DFT results

[optB88-vdW] TlSe-type TlInTe2, (101)-oriented surface, 8.1 Å film (remark: doubtful: it includes the strain energy of another functional's geometry): surface energy σ = 0.06 J/m^2
[r²SCAN] hexagonal WTiGe in P-62m, (10-10)-oriented surface, 6.1 Å film (remark: doubtful: it includes the strain energy of another functional's geometry): surface energy σ = 2.30 J/m^2